As on Ga's site near the interface of Al2O3 on As-terminated In0.5Ga0.5As(001) (8.4 Å into the In0.5Ga0.5As from interface 2, the lower As-terminated (001) face of In0.5Ga0.5As against Al2O3, at a site bonded to 4 As) was studied in TASK (remark: one site in one model; shallow levels aren't counted), where its stable defect charge at E_F − E_V = 0, with E_V that of In0.5Ga0.5As equals 2 e and its q (E_F at In0.5Ga0.5As CBM) equals 0.00 e.